Pd₉Sn₂Sb [P4/mmm] by r2SCAN meta-GGA → width of hyperbolic range 0.00 eV, mean interband ε2 from 800 to 2500 nm 39
LaTiN2 [Pmmn] by r2SCAN meta-GGA → width of hyperbolic range 0.00 eV, mean interband ε2 from 800 to 2500 nm 14